{"compound": "bare Ir(111) slab", "system": "Ti atom (in C4H12N2Ti; bonded to 2 N, and to 3 Ir of the surface) of the adsorbed product of the step Ti(NMe2)3* → Ti(NMe2)2* + NMe2* (earlier: Ti(NMe2)4 dissociates at its bond to NMe2), adsorption density 0.98 nm⁻²", "method": "r2SCAN ΔSCF on r2SCAN+rVV10 geometries", "remark": "its lab check passed, but had no case like this; its calibration, in a metal, may not carry over; the product may have lower forms; less sure for a transition metal in a compound", "Ti 2p3/2 binding energy (referenced to the Fermi level, calibrated to one measured line) [eV]": 454.61}
{"compound": "hexagonal HfB₂ (hafnium diboride)", "space_group": "P6/mmm, No. 191", "system": "Cr diffusion via vacancies, substitutional on the Hf site, paired with V_Hf", "method": "RPBE on r2SCAN geometries", "magnetic moment of the chromium atom in the minimum-energy configuration [Bohr magnetons]": 1.67}
{"compound": "cyclo[C(CH₃)(SiH₃)CHCHCHCH](ads) → cyclo[C(CH₃)(SiH₂)CHCHCHCH](ads) + H(ads) on Si-terminated HfSi(210) (axis convention b < c < a)", "method": "optB88-vdW//rev-vdW-DF2", "remark": "the same calculation in rev-vdW-DF2 missed its lab check", "energy barrier for the surface reaction from the adsorbed initial state [eV]": 0.26, "ETS relative to the gas-phase reactant [eV]": -1.67}
{"compound": "In at an Al site of the [001] Σ5 (310) symmetric tilt grain boundary in θ-CuAl₂", "system": "lowest-energy site, one solute atom per 0.91 nm²", "method": "r²SCAN", "d_min(In-Al) at the In solute [Å]": 2.79, "d_min(In-Cu) at the In solute [Å]": 2.92, "QTAIM charge of the In solute [e]": -0.14, "Voronoi volume VV of solute In [Å3]": 18.5}
{"compound": "Sb impurity at the bcc-Mo Σ19(116)[11̄0] STGB", "system": "one segregated atom for every 0.61 nm² of boundary", "method": "PBEsol", "remark": "the same calculation in r2SCAN missed its lab check", "energy change on moving the solute from a substitutional site in bulk Mo to the most stable segregation site [eV]": -1.19}
{"compound": "CH₃N(CH₂)CH₂* → CH₂N(CH₂)CH₂* + H* on Pt(111)", "method": "r2SCAN+rVV10//rev-vdW-DF2", "remark": "the same calculation in rev-vdW-DF2 missed its lab check", "energy barrier for the surface reaction from the adsorbed initial state [eV]": 0.69}
{"compound": "gaseous SiCl2(NMe2)2", "system": "name: dichlorobis(dimethylamino)silane", "method": "G0W0@ωB97X-D3(BJ)//ωB97X-D3(BJ)", "remark": "not checked against measurements", "ionization energy of occupied level 15, counted from the highest, degenerate levels grouped [eV]": 20.7, "ionization energy of occupied level 16, counted from the highest, degenerate levels grouped [eV]": 21.3, "ionization energy of occupied level 17, counted from the highest, degenerate levels grouped [eV]": 23.2, "ionization energy of occupied level 18, counted from the highest, degenerate levels grouped [eV]": 24.8, "ionization energy of occupied level 19, counted from the highest, degenerate levels grouped [eV]": 25.3, "ionization energy of occupied level 20, counted from the highest, degenerate levels grouped [eV]": 27.9}
{"compound": "an O vacancy in amorphous In-Ge oxide (In:Ge = 5:1)", "system": "mean over sites", "method": "HISS", "remark": "a learned potential made the glass; not checked against measurements; some of its traps are shallow in r2SCAN, and may ionise in a larger cell; leaves out sites that trap nothing; at some sites another trap is over 1 eV lower", "transition level ε(2+/0) measured down from the CBM [eV]": -0.11, "+2/0 defect level depth below the conduction band edge (positive = below EC), after any hop to a lower-energy site in each charge state [eV]": -0.23, "ε(+2/0) below the CBM, with both charge states at the same site [eV]": 0.05}
{"compound": "zinc blende gallium(III) arsenide", "system": "complex formed by a Ga antisite on the As site and a B atom occupying a Ga lattice site, charge +1, spin 1/2, about Cs symmetry, nucleus: B with 1 Ga at 2.09 Å and 3 As at 2.14 to 2.16 Å, part of the defect, 2.09 Å from the atom with the most spin", "method": "DD-PBE0 on HSE06 geometries", "remark": "probably depends on the cell's size", "isotropic component of the boron-11 hyperfine interaction [MHz]": -9.02, "axial part b of the boron-11 hyperfine tensor (where A∥ = a + 2b) [MHz]": -0.28, "¹¹B quadrupolar coupling constant CQ [MHz]": -0.95, "net spin within the atom's Voronoi cell [electrons]": -0.003}
{"compound": "CuCl(110) surface", "system": "reaction Cu* + Cl* + H2O(g) → Cu(OH)* + HCl(g) at a top Cu atom (originally bonded to 3 Cl), 1.60 nm² supercell", "method": "HSE06-D3(BJ)//r2SCAN+rVV10", "remark": "not checked against measurements; the whole slab distorted, so it may not be the real surface", "energy of reaction for ligand uptake [eV]": 1.24}
{"compound": "Ge(110), each top Ge atom capped by one H, after adsorption of 8.8 H nm⁻²", "system": "1.36 nm² supercell", "method": "RPBE//r2SCAN+rVV10", "remark": "a rebuilt layer, which a real surface needn't reach; r2SCAN+rVV10 missed its lab check on level shifts", "shift of the vacuum level from the unmodified surface, relative to the potential deep in the slab [eV]": 0.08}
{"compound": "adsorbed OH on clean IrO₂(110)", "system": "non-dissociative adsorption, θ = 0.83 nm⁻²", "method": "r2SCAN+rVV10", "remark": "this method missed its lab check; the program warned about an electronic state; the thin slab distorts", "adsorption energy (negative if bound) [eV]": -3.47}